Simulation summary

* monoclinic K$_2$HgTeSe [P2$_1$/m]: r2SCAN+rVV10 shifted to the HSE06 gap principal index of refraction at λ = 589 nm with vibration direction 29° from c 2.36, RI at 589 nm (along b) 2.80, refractive index for 589 nm light polarised at an angle of 37° to the a-axis 3.00
* hexagonal Ca$_2$RuGa$_3$ [P6$_3$/mmc]: r2SCAN meta-GGA bulk modulus B 74 GPa
* Y6As2Te3Se [C2/m]: r2SCAN+rVV10 real part of the dielectric function at 633 nm 1.9, imaginary dielectric function ε$_2$(633 nm) 4.0
* Mg3Zr2Ga3 [Pmmm]: r2SCAN meta-GGA imaginary part of the dielectric constant due to interband transitions at 3 eV 15, imaginary part of the dielectric constant due to interband transitions at 5 eV 11
* MgTa2Ni9 [P4/mmm]: r2SCAN meta-GGA L* 83, a* coordinate in CIELAB color space 1, yellowness (b*) 0.00, chroma C* 1
* triclinic C$_{20}$H$_{26}$CoF$_8$N$_4$O$_{10}$ [P$\bar{1}$]: r2SCAN+rVV10 shifted to the HSE06 gap 589 nm refractive index along an indicatrix axis inclined at 23° to b 1.47, principal index of refraction at λ = 589 nm with vibration direction 33° from c 1.52, refractive index for 589 nm light polarised at an angle of 46° to the a-axis 1.57
* cubic CsNbN$_2$ [Fd$\bar{3}$m]: r2SCAN meta-GGA elastic stiffness C11 132 GPa, elastic stiffness C12 89.2 GPa, elastic stiffness C44 45.7 GPa
* tetragonal LiTlCaF$_6$ [P4$_2$nm]: r2SCAN meta-GGA first-neighbor distance r(Li–F) 2.08 Å, first-neighbor distance r(Tl–F) 2.17 Å, first-neighbor distance r(Ca–F) 2.23 Å